Calculated properties

Ni2CoSi6(100) surface (space group I4/mmm), 3.8 Å thick film by DFT (LDA) → density of states within about 0.2 eV of the Fermi level 0.437 states/eV per atom
NiPdSi2(010) surface (space group Pmc2_1), 17.8 Å thick film by DFT (LDA) → density of states within about 0.2 eV of the Fermi level 0.422 states/eV per atom